Simulation summary

NaPtHg intermetallic [No. 216] | r²SCAN | formation energy -0.07 eV/atom